DFT results

hybrid DFT (HSE06) run on V_O–H complex with a single H in low-density a-InGaZnO4 (density 5.53 g/cm³), site-averaged (remark: a learned potential made the glass; not checked against measurements) finished: lowest barrier for a single H hop between metal atoms, charge state +1 = 1.46 eV, lowest single-hop barrier from metal-bound H to hydroxyl, charge state +1 = 1.15 eV